DFT results

a P-3m1 hexagonal La$_2$O$_3$ (0001) film, free-standing, 6 cation layers (indexed on a 3.9 × 3.9 × 6.1 Å cell, 2×2 cell, bare, doped with 2 Sr for La and 1 O vacancy per 53 Å² cell, dopants in the second cation layer) was studied in r²SCAN+rVV10 (remark: this method missed its lab check), where its dopant segregation energy referenced to the mid-film site, negative when segregation is favored equals -0.008 eV per Sr.
a vacuum-separated ZrO$_2$ ($\bar{1}$11) slab containing 6 cation layers and constructed from the monoclinic structure (space group P21/c) (with 2 H2O taken up on each face, doped with 1 Sr for Zr and 1 O vacancy per 44 Å² cell, dopants in the outermost cation layer) was studied in PBEsol on r²SCAN+rVV10 geometries (remark: the same calculation in r2SCAN+rVV10 missed its lab check; includes a lasting rearrangement of the host), where its dopant segregation energy referenced to the mid-film site, negative when segregation is favored equals -1.902 eV per Sr.